Computed values

According to r²SCAN+rVV10, trigonal Hf-Mn-Al compound HfMn₈Al₃ (P3m1) (remark: doubtful) has an electronic DOS in a window of about ±0.4 eV centered on the Fermi energy of 0.770 states/eV per atom, a spin polarisation near the Fermi level of -38.01 % and a maximum atom-resolved spin moment of 3.168 μB. At the MS2 level, a copper-for-germanium substitution (site 1 of 2) in trigonal platinum germanide Pt₂Ge (P31m) (1 in every 9 substituted) shows an electronic DOS in a window of about ±0.4 eV centered on the Fermi energy of 0.425 states/eV per atom. According to r²SCAN+SOC, a neutral molybdenum vacancy defect (14-fold site) in monoclinic Zr-Ta-Mo compound ZrTa₅Mo₆ (C2/m) (24 atoms per supercell) has an electronic DOS in a window of about ±0.4 eV centered on the Fermi energy of 0.937 states/eV per atom. According to r2SCAN meta-GGA, a neutral barium self-interstitial in monoclinic Ba-Sr-Ca compound Ba₂Sr₃Ca₄ (C2/m) (36 atoms per supercell) has an electronic DOS in a window of about ±0.4 eV centered on the Fermi energy of 1.305 states/eV per atom. According to HSE06 hybrid DFT, monoclinic Co-Al compound Co₅Al₆ (C2/m) has an electronic DOS in a window of about ±0.4 eV centered on the Fermi energy of 0.253 states/eV per atom. At the optB88-vdW level, trigonal Nb₅WC₃N₃ (P3m1) shows an electronic DOS in a window of about ±0.4 eV centered on the Fermi energy of 0.384 states/eV per atom. According to DFT (PBEsol), cubic Ba-Au-Bi compound BaAu₄Bi (F-43m) has an electronic DOS in a window of about ±0.4 eV centered on the Fermi energy of 0.311 states/eV per atom, a Voigt–Reuss–Hill shear modulus of 25.05 GPa, a Young's modulus (Voigt–Reuss–Hill average) of 69.13 GPa, a stiffness matrix element C11 of 124.5 GPa, a stiffness matrix element C12 of 81.71 GPa and a stiffness matrix element C44 of 27.84 GPa. According to r²SCAN+rVV10+SOC, a rhenium-for-silicon substitution (next to 6 Co and 3 Ti) in trigonal titanium cobalt silicide TiCoSi (P31m) (1 in every 9 substituted) has an electronic DOS in a window of about ±0.4 eV centered on the Fermi energy of 0.731 states/eV per atom. According to TM, hexagonal W-Al compound WAl₅ (P6₃22) has an electronic DOS in a window of about ±0.4 eV centered on the Fermi energy of 0.187 states/eV per atom. According to WC, a neutral Ga vacancy in BaZnGa (P-6m2) (24-atom cell) has an electronic DOS in a window of about ±0.4 eV centered on the Fermi energy of 0.746 states/eV per atom. At the DFT-LDA level, Al substituting for Cr in Cr2MoVN4 (P-6m2) (12.5% Al) shows an electronic DOS in a window of about ±0.4 eV centered on the Fermi energy of 0.590 states/eV per atom, a spin polarisation near the Fermi level of -0.95 %, a total magnetic moment per cell of 0.609 μB and a maximum atom-resolved spin moment of 0.171 μB. At the DFT (PBEsol) level, Rh15Ir2Pt19 (Cm) (close pair) shows an electronic DOS in a window of about ±0.4 eV centered on the Fermi energy of 1.508 states/eV per atom and an energy change ΔE on forming the pair from isolated defects of -0.080 eV. According to HSE06 hybrid DFT, SrPd3Si (P4/nmm) has an electronic DOS in a window of about ±0.4 eV centered on the Fermi energy of 0.294 states/eV per atom. According to HSE06 hybrid DFT, a neutral interstitial nitrogen atom in monoclinic Co-Pt-Ni compound Co₂Pt₅Ni₅ (C2/m) (36 atoms per supercell) (remark: doubtful: the cells may be in different spin or electronic states, so their differences needn't come from the stated change) has an electronic DOS in a window of about ±0.4 eV centered on the Fermi energy of 0.322 states/eV per atom, a spin polarisation near the Fermi level of -30.63 %, a total magnetic moment per cell of 33.03 μB and a maximum atom-resolved spin moment of 2.317 μB. At the DFT (PBEsol) level, a neutral lanthanum vacancy defect (site 2 of 3) in trigonal La-Y-Co compound La₇YCo₃ (P3) (33 atoms per supercell) shows an electronic DOS in a window of about ±0.4 eV centered on the Fermi energy of 1.159 states/eV per atom. At the r2SCAN meta-GGA level, a manganese-for-molybdenum substitution in cubic Mo-Fe-Pt compound MoFe₄Pt (F-43m) (1 in every 4 substituted) (remark: doubtful) shows an electronic DOS in a window of about ±0.4 eV centered on the Fermi energy of 0.712 states/eV per atom, a spin polarisation near the Fermi level of -30.62 %, a total magnetic moment per cell of 41.35 μB and a maximum atom-resolved spin moment of 4.021 μB. According to HSE06 hybrid DFT, rhombohedral indium aluminum telluride InAlTe₃ (R3m) (remark: doubtful: the result may have an error that comes from the set-up or the analysis) has an electronic DOS in a window of about ±0.4 eV centered on the Fermi energy of 0.207 states/eV per atom. At the HSEsol level, a zirconium-for-titanium substitution in tetragonal Ti-V-Au compound Ti₂VAu (P4₂/mmc) (1 in every 16 substituted) shows an electronic DOS in a window of about ±0.4 eV centered on the Fermi energy of 0.682 states/eV per atom. According to HSE06 hybrid DFT, tetragonal strontium nickel germanide SrNiGe₃ (I4mm) has an electronic DOS in a window of about ±0.4 eV centered on the Fermi energy of 0.277 states/eV per atom. At the HSE06 hybrid DFT level, a lithium-for-gallium substitution in tetragonal calcium palladium gallium germanide Ca₂Pd₃GaGe₄ (P-4m2) (1 in every 4 substituted) shows an electronic DOS in a window of about ±0.4 eV centered on the Fermi energy of 0.335 states/eV per atom. According to HSE12s+SOC, orthorhombic tantalum molybdenum tungsten boride TaMoW₂B₂ (Cmmm) has an electronic DOS in a window of about ±0.4 eV centered on the Fermi energy of 0.321 states/eV per atom. At the SCAN+rVV10 level, a germanium-for-aluminum substitution (next to 3 Mg and 6 Y) in trigonal Mg-Y-Al compound MgYAl (P31m) (1 in every 9 substituted) shows an electronic DOS in a window of about ±0.4 eV centered on the Fermi energy of 0.390 states/eV per atom. According to N12, cubic copper manganese iron oxide CuMnFe₄O₈ (F-43m) has an electronic DOS in a window of about ±0.4 eV centered on the Fermi energy of 0.877 states/eV per atom, a spin polarisation near the Fermi level of -66.45 % and a maximum atom-resolved spin moment of 4.002 μB. According to HSE06 hybrid DFT, a potassium-for-lanthanum substitution (13-fold site) in orthorhombic Mg-La-Rh-Ag compound Mg₄La₂RhAg (Amm2) (1 in every 8 substituted) has an electronic DOS in a window of about ±0.4 eV centered on the Fermi energy of 0.494 states/eV per atom. At the DFT (PBEsol) level, tetragonal strontium lanthanum rhodium antimonide Sr₂LaRh₄Sb₃ (P-4m2) shows an electronic DOS in a window of about ±0.4 eV centered on the Fermi energy of 0.650 states/eV per atom. According to WC, neutral gallium on the arsenic site (next to 4 Al and 2 Ga) in triclinic GaAl₆P₃As₄ (P-1) (28 atoms per supercell) has an electronic DOS in a window of about ±0.4 eV centered on the Fermi energy of 0.306 states/eV per atom. According to MS0, cubic palladium selenide PdSe₂ (Pa-3) has an electronic DOS in a window of about ±0.4 eV centered on the Fermi energy of 0.547 states/eV per atom. At the r2SCAN meta-GGA level, a neutral Hf vacancy (site 1 of 2) in Hf2Zr2NbS10 (P3m1) (45-atom cell) (remark: doubtful: the cells may differ in a second way, such as a distortion that only some of them made, so their differences needn't come from the stated change) shows an electronic DOS in a window of about ±0.4 eV centered on the Fermi energy of 0.153 states/eV per atom. At the HSE06 hybrid DFT level, a manganese-for-copper substitution in cubic titanium copper oxide Ti₃Cu₂O (P4₁32) (1 in every 8 substituted) (remark: doubtful: the cells may be in different spin or electronic states, so their differences needn't come from the stated change) shows an electronic DOS in a window of about ±0.4 eV centered on the Fermi energy of 0.466 states/eV per atom. According to DFT (PBEsol), tetragonal W-Mo compound W₅Mo₃ (P4/mmm) has an electronic DOS in a window of about ±0.4 eV centered on the Fermi energy of 0.549 states/eV per atom. At the rev-vdW-DF2 level, orthorhombic tin silicide Sn₃Si₇ (Imm2) shows an electronic DOS in a window of about ±0.4 eV centered on the Fermi energy of 0.095 states/eV per atom. According to DFT-LDA, neutral palladium on the hafnium site in tetragonal Hf-Fe-Pd compound HfFePd₆ (P4/mmm) (32 atoms per supercell) has an electronic DOS in a window of about ±0.4 eV centered on the Fermi energy of 0.847 states/eV per atom, a spin polarisation near the Fermi level of -20.25 %, a total magnetic moment per cell of 16.18 μB and a maximum atom-resolved spin moment of 3.270 μB.